Simulation summary

crystal & space group & case & functional & remark & result \\
\hline
NaCl-type gallium(II) telluride & - & Cd_Ga, sublattice concentration 1/16 & DFT (LDA) & - & density of states within about 0.4 eV of the Fermi level 0.380 states/eV per atom \\
BaFeP & P4/nmm & neutral V_P, 24-atom supercell & DFT-r2SCAN & doubtful: the cell isn't fully relaxed & density of states within about 0.4 eV of the Fermi level 0.685 states/eV per atom; spin polarisation near the Fermi level 3.92 %; net spin moment of the cell 4.884 μB; largest spin moment on one atom 2.603 μB \\
B2 PdCu & Pm-3m & - & OFR2 & - & density of states within about 0.4 eV of the Fermi level 1.136 states/eV per atom \\
Pt7Cu5 & P4mm & Ag_Cu (site 3 of 5), Ag doping level: 20% & DFT (LDA) & - & density of states within about 0.4 eV of the Fermi level 0.949 states/eV per atom \\
TiTaCo2Al4 & P4mm & - & DFT-HSE06 & - & density of states within about 0.4 eV of the Fermi level 0.408 states/eV per atom; shear modulus (Hill average) 89.35 GPa; Young's modulus (Hill average) 221.7 GPa; elastic constant C11 257.8 GPa; elastic constant C12 120.8 GPa; elastic constant C13 73.05 GPa \\
La3Y5S8 & R-3m & neutral La vacancy, 32-atom cell & r2SCAN+SOC & - & density of states within about 0.4 eV of the Fermi level 0.417 states/eV per atom \\
NbW5Mo2 & I4/mmm & neutral W vacancy (next to 8 W), 32-atom cell & DFT-PBEsol & - & density of states within about 0.4 eV of the Fermi level 0.528 states/eV per atom \\
MgLaCuGa & F-43m & neutral V_Ga, 32-atom supercell & DFT (LDA) & - & density of states within about 0.4 eV of the Fermi level 0.456 states/eV per atom \\
Hf2Sb & I4/mmm & Cd_Sb, sublattice concentration 1/16 & HSE12s & - & density of states within about 0.4 eV of the Fermi level 0.581 states/eV per atom \\
RuSn2 & I4/mcm & - & HSE12s & - & density of states within about 0.4 eV of the Fermi level 0.464 states/eV per atom \\
SrMgPd2Ga & I-4m2 & neutral Pd-on-Ga antisite, 25-atom cell & OFR2 & - & density of states within about 0.4 eV of the Fermi level 0.430 states/eV per atom \\
Mg6ZnIn2 & P-62m & neutral In_Mg (13-fold site), 27-atom supercell & vdW-DF2 & - & density of states within about 0.4 eV of the Fermi level 0.400 states/eV per atom \\